SiMe3Cl adsorbed on α-cristobalite SiO2(101) with 4.9 Si-H per nm², molecularly adsorbed at 0.61 per nm² / r²SCAN+rVV10 / deformation energy of the surface: 0.01 eV / deformation energy of the adsorbate: 0.00 eV / interaction energy of the deformed adsorbate and surface: -0.35 eV / nonlocal dispersion term of the adsorption energy: -0.24 eV
ZrCp(NMe2)3 adsorbed on Si(111), with one Cl on each top Si atom, molecularly adsorbed at 0.87 per nm² / r²SCAN+rVV10 (remark: the gap nearly closes, so it's sensitive to the cell and method) / deformation energy of the surface: 0.00 eV / deformation energy of the adsorbate: 0.03 eV / interaction energy of the deformed adsorbate and surface: -0.61 eV / nonlocal dispersion term of the adsorption energy: -0.49 eV